Simulation summary

At the DFT-HSE06 level, Al2 Ba1 Ge2 (space group P-3m1) shows a calculated band gap of 0.00 eV.